Calculated properties

formula  space group  system  functional  density of electronic states g(E) within roughly 0.4 eV on either side of the Fermi level [states/eV per atom]
Mo2P4TaW  Amm2  substitutional S on the P site (next to 3 Mo, 1 Ta and 2 W), 12.5% S  MS2  0.463
Cu2Ge2La  I4/mmm  -  r2SCAN  0.261